Computed values

| Compound | Symmetry | Case | Functional | Density of electronic states g(E) within roughly 0.2 eV on either side of the Fermi level [states/eV per atom] |
|---|---|---|---|---|
| CdPbBi2 | P-4m2 | cell parameters taken from CdGeBi2 | DFT-PBEsol | 0.553 |